PET-MAD-S 1.6 (machine-learned potential) gives ScTaTi2P2 [I4mm] an elastic constant C44 of 88.26 GPa, an isotropic Poisson ratio (VRH) of 0.262, a polycrystalline longitudinal sound velocity of 6.105 km s⁻¹, an aggregate shear-wave velocity V_S of 3.467 km s⁻¹ and a Debye temperature (elastic) of 460.6 K.